| formula | case | method | remark | result |
|---|---|---|---|---|
| Si(110):H | reaction H* + H* → H2(g) (recombinative desorption) at two top atoms that face each other across a trough (Si-H and Ge-H), cell cross-section 1.25 nm² parallel to the surface | r2SCAN+rVV10 | - | zero-point correction to the activation barrier -0.09 eV; zero-point correction to the reaction energy (to the separated products) -0.15 eV |
| bare rutile TiO₂(110) | reaction SiH3(NiPr2) → SiH3* + NiPr2* (dissociative adsorption), cell cross-section 1.15 nm² parallel to the surface | r2SCAN+rVV10 | sensitive to the slab's thickness | zero-point correction to the activation barrier (from the adsorbed state) -0.03 eV; zero-point correction to the transition-state energy (relative to the separated reactants) -0.02 eV; zero-point correction to the adsorption energy before reaction 0.02 eV; zero-point correction to the reaction energy (from the separated reactants to the product) -0.01 eV |
| Br/Si(100)-(2×1) with Br-Si-Si-Br dimers | etch step (*Si)2SiBr2 + HCl(g) → (*Si)SiBr2Cl + *SiH (HCl breaking the Si-Si back bond; once the site has reacted with 1 Br2), computational cell spanning 1.18 nm² in the surface plane | r2SCAN+rVV10 | includes the strain of a crowded layer; one ligand starts as a bridge to another atom | zero-point correction to the activation barrier (from the adsorbed state) -0.07 eV; zero-point correction to the transition-state energy (relative to the separated reactants) -0.03 eV; zero-point correction to the adsorption energy before reaction 0.03 eV; zero-point correction to the reaction energy (from the separated reactants to the product) 0.08 eV |
| α-cristobalite SiO2(101) with 4.9 single silanols per nm² | reaction O-SiCl3* + H2O2 → O-SiCl2(OOH)* + HCl (co-reactant's ligand exchange; following O-H* + SiCl4 → O-SiCl3* + HCl; the grafted Si is bonded to one O of the surface), 1.63 nm² cell | r2SCAN+rVV10 | - | zero-point correction to the activation barrier (from the adsorbed state) -0.10 eV; zero-point correction to the transition-state energy (relative to the separated reactants) -0.03 eV; zero-point correction to the adsorption energy before reaction 0.07 eV; zero-point correction to the reaction energy (from the separated reactants to the separated products) -0.08 eV |